At the r2SCAN with spin-orbit coupling, by independent particles and with the shift to HSE06's gap, at long wavelengths level, ZnAlSbTe [R3m] (gap: HSE06, wavelength: 589, thickness: 500) shows an index of refraction n(λ → ∞) at the independent-particle level with spin-orbit effects of 2.93 and a Δn(ω→0) (IPA+SOC) of 0.029.